Simulation summary

- tetragonal Ni3Co in P4/mmm: rSCAN (remark: doubtful: it includes the strain energy of another functional's geometry) E_form 0.08 eV atom⁻¹
- cubic PtNa2H6 in Fm-3m, +3% (001) biaxial strain: rVV10 E_strained − E_unstrained 2.594 meV atom⁻¹, mean in-plane stress (negative in compression) 1.377 GPa